Computed values

Compound & Symmetry & Theory & Remark & Result \\
\hline
LaPdGa & P6̄m2 & DFT (PBEsol) & without LO-TO splitting & highest optical phonon frequency at Γ 190 cm⁻¹ \\
L21 Co₂FeSi & - & DFT-LDA & - & atomic volume 10 A^3/atom \\
AgCd2GaTe4 & I-42m & DFT (PBEsol) & - & atomic volume 32 A^3/atom \\
ordered BeSiAs₁.₅P₀.₅ & C2 & DFT-LDA & - & atomic volume 18 A^3/atom \\
RbScO₂ & P4/nmm & DFT (PBEsol) & without LO-TO splitting & highest optical phonon frequency at Γ 763 cm⁻¹ \\
CuAgCdSiS₂Te₂ & C2 & mBJ & - & computed bandgap 0.9 eV \\
Ba₂H₂Br₃Cl & Pm & r2SCAN meta-GGA & - & crystallographic density Dx 4.067 g cm⁻³; ⟨dNN⟩ 2.540 Å; lattice parameter along the a axis 5.375 Å; b-axis length 5.462 Å; lattice parameter c 7.676 Å; angle β between the conventional lattice vectors a and c 90.71 ° \\
Ti & Fddd & DFT (PBEsol) & - & lowest zone-center optical phonon frequency (negative if imaginary) 53.24 cm⁻¹ \\
CuSnO₃ & Pmma & HSE06+D3(BJ) & doubtful & computed bandgap 1.6 eV \\
BeZnS₂ & Pmn2₁ & HSE06 hybrid DFT & - & computed direct band gap 3.909 eV \\
YCd₂SbO₆ & R3 & HISS & - & computed direct band gap 4.466 eV \\
MgAlIn₂ & F222 & HSE12 & - & density of states N(E) averaged over approximately EF ± 0.4 eV 0.340 states/eV per atom; MgIn₃–MgAl₃ mixing energy (I4/mmm endmembers as reference) 61.56 meV atom⁻¹ \\
PbB₂O₃F₂ & P31m & rVV10 & - & C44 39.36 GPa; ν_VRH 0.206 \\
Ba₂RhVO₆ & Fm3̄m & HSE06 hybrid DFT & - & lowest zone-center optical phonon frequency (negative if imaginary) 134.0 cm⁻¹ \\
Ti2Al5 & C2/m & HSE06 hybrid DFT & - & density of states N(E) averaged over approximately EF ± 0.2 eV 0.416 states/eV per atom \\
BeCd₂ZnS₄ & R3m & DFT (PBEsol) & - & atomic volume 21 A^3/atom \\